SevenNet-0 (machine-learned potential) run on rock salt potassium fluoride, (110) face, 3.8 Å film finished: E_surf = 0.37 J/m^2